Within DFT (r2SCAN), the recoil ejection of Si(OH) from the surface of α-quartz SiO2(10-10) with 7.6 vicinal silanols per nm² (1.31 nm² cell, 0 K, initial velocity along the outward normal given to the whole Si(OH) unit, which is anchored by 3 Si-O bonds and whose Si sits 1.35 Å below the top atom) is found to have a pre-kick mean Si-O bond length to the surface of 1.62 Å, a Si–O distance inside the group before the recoil kick of 1.62 Å, an O–H distance inside the group before the recoil kick of 0.98 Å, a net charge of the group from Bader analysis before the impulse of 2.42 e, a Bader partial charge on the recoil silicon atom before it is kicked of 3.22 e and an average net atomic charge (Bader) per O atom bonded to it before the recoil is applied of -1.62 e.